1. BiScSeTe2, neutral antisite selenium on the tellurium sublattice (next to 2 Bi and 1 Sc) in a sheet, 20-atom host supercell, chemical potentials taken from the elemental phases: PET-OMAD-S (machine-learned potential) defect formation energy -0.41 eV
2. Sb8SeSTe10 [P-1, triclinic]: PET-OMAD-S+D3(BJ) (machine-learned potential) bulk modulus 49 GPa